Calculated properties

Q: What does PBEsol on r²SCAN geometries give for Fe_i in elemental tantalum (space group Im-3m) (remark: not checked against measurements)?
A: The solution energy (against bulk Fe) is 2.80 eV.

Q: What does HSE06 on r²SCAN geometries give for an extra Ge atom in amorphous Si4O5N2 (charge +2, Fermi level at mid-gap, mean over cells' lowest sites) (remark: not checked against measurements; a learned potential made the glass)?
A: The solution energy (against a free Ge atom) is -1.16 eV.

Q: What does PBEsol on r²SCAN geometries give for Ir_Hf in hafnium metal (space group P63/mmc) (remark: not checked against measurements)?
A: The solution energy (against bulk Ir) is -0.63 eV.

Q: What does optB86b-vdW on r²SCAN geometries give for Hf_Si in cobalt disilicide (space group Fm-3m) (chemical potentials bounded by the elemental phases or spontaneous vacancy formation, competing compounds not considered) (remark: not checked against measurements)?
A: The solution energy (Co-rich, Hf from bulk Hf) is -0.16 eV and the solution energy (Si-rich, Hf from bulk Hf) is 0.51 eV.

Q: What does r²SCAN+rVV10 on rescaled r²SCAN geometries give for the V_Al–P complex in cobalt monoaluminide (space group Pm-3m) (P coordinated by 8 Co and 6 Al, vacancy formation energy included, P referenced to P2 gas and removed Al to elemental Al) (remark: not checked against measurements; run without spin, though r2SCAN would give the crystal moments)?
A: The solution energy (without zero-point energy) is -0.08 eV and the solution energy (with zero-point energy from r2SCAN) is -0.06 eV.

Q: What does PBEsol on r²SCAN geometries give for Nb_W in tungsten silicide (space group I4/mmm) (chemical potentials bounded by the elemental phases or spontaneous vacancy formation, competing compounds not considered) (remark: not checked against measurements; may not be converged with the cell's size)?
A: The solution energy (W-rich, Nb from bulk Nb) is -0.50 eV and the solution energy (Si-rich, Nb from bulk Nb) is -1.84 eV.

Q: What does r²SCAN give for amorphous Ti35Al15N50 with one added V atom (largest-void insertion with ionic relaxation, mean of the per-site values) (remark: not checked against measurements; a learned potential made the glass)?
A: The solution energy (against bulk V) is 0.31 eV.

Q: What does r²SCAN+rVV10 on rescaled r²SCAN geometries give for the V_N–O complex in Nb4N3 (space group I4/mmm) (the lowest of the inequivalent N sites, O coordinated by 6 Nb, vacancy formation included, O supplied by H2O releasing H2, removed N to the pure element) (remark: not checked against measurements)?
A: The solution energy (without zero-point energy) is 1.20 eV and the solution energy (with zero-point energy from r2SCAN) is 0.97 eV.

Task: estimate the RPBE on r²SCAN geometries result for Os_Ti in TiRu (space group Pm-3m) (chemical potentials bounded by the elemental phases or spontaneous vacancy formation, competing compounds not considered) (remark: not checked against measurements; may not be converged with the cell's size).
Answer: solution energy (Ru-rich, Os from bulk Os) 1.34 eV and solution energy (Ti-rich, Os from bulk Os) 2.82 eV

Q: What does PBE0-D3(BJ) on r²SCAN+rVV10 geometries give for one He atom in amorphous phase of LaAlO3 (most favorable site in one cell, center to nearest glass atom 2.49 Å before insertion, shortest contact after insertion 2.57 Å for He–O) (remark: not checked against measurements; a learned potential made the glass; a lower site may be missing)?
A: The solution energy (from the free gas, negative if bound) is 0.21 eV.

Task: estimate the rev-vdW-DF2 on r²SCAN+rVV10 geometries result for one Kr atom in amorphous La2Si2O7 (at one cell's lowest site, centred 2.25 Å from the nearest atom of the undisturbed glass, closest contact Kr to O 2.88 Å) (remark: not checked against measurements; a learned potential made the glass; bonds of the glass change).
Answer: solution energy (from the free gas, negative if bound) 0.64 eV

Task: estimate the PBEsol on rescaled r²SCAN geometries result for carbon trapped by the vanadium vacancy in divanadium nitride (space group P-31m) (C coordinated by 6 V, host N off-site, including the vacancy formation energy, μ_C from diamond, μ_V of elemental V) (remark: not checked against measurements; a site further from the vacancy may bind it more).
Answer: solution energy (without zero-point energy) 2.87 eV

Task: estimate the optB86b-vdW on r²SCAN geometries result for Re_Ti in titanium(IV) carbide (space group Fm-3m) (chemical potentials bounded by the elemental phases or spontaneous vacancy formation, competing compounds not considered) (remark: not checked against measurements).
Answer: solution energy (Ti-rich, Re from bulk Re) 0.79 eV and solution energy (C-rich, Re from bulk Re) -0.07 eV

Task: estimate the r²SCAN on r²SCAN+rVV10 geometries result for one H2O molecule in amorphous phase of Na2Si2O5 (most favorable site in one cell, center to nearest glass atom 2.34 Å before insertion, shortest contact after insertion 1.58 Å for H–O) (remark: not checked against measurements; a learned potential made the glass; for the intact gas, which may also react with the glass).
Answer: solution energy (from the free gas, negative if bound) -1.14 eV

Q: What does PBEsol on r²SCAN geometries give for interstitial Rh in a-SiCN:H with 21 at.% H (q = -1, EF = Eg/2 above the VBM, average of the lowest-energy sites of all cells) (remark: not checked against measurements; the glass is a bond-switching model; the guest binds to a flaw of the glass in some cells)?
A: The solution energy (against bulk Rh) is -0.60 eV and the solution energy (against a free Rh atom) is -7.28 eV.

Task: estimate the PBE0-D3(BJ) on r²SCAN+rVV10 geometries result for one Ar atom in amorphous CaMgSi2O6 (at one cell's lowest site, centred 2.42 Å from the nearest atom of the undisturbed glass, closest contact Ar to O 2.70 Å) (remark: not checked against measurements; a learned potential made the glass).
Answer: solution energy (from the free gas, negative if bound) 0.67 eV